Calculated properties

With SevenNet-0 (machine-learned potential), we obtain for Ca3ZnAl3In2 in P-62m (remark: without LO-TO splitting) a maximum zone-center phonon frequency (no LO-TO splitting) of 247 cm^-1.

Calculations on CGe4Si in P3m1 with GFN1-xTB (tight binding) (remark: without LO-TO splitting) yield a maximum zone-center phonon frequency (no LO-TO splitting) of 524 cm^-1.